Calculated properties

short-circuited W(110)/Hf0.5Zr0.5O2(001)/W(110) capacitor with a polar Pca2_1 film, 8 cation planes, ordered cation sublattice, film's in-plane lattice imposed on bcc W, abrupt monodomain model, top interface with Al on all outermost cation sites and a deficit of 1/2 O per such site, P (from cubic fluorite) pointing toward the bottom interface | r2SCAN+rVV10 (remark: not checked against measurements) | ΔΦ_Bn (top interface, vs. stoichiometric interface): 0.78 eV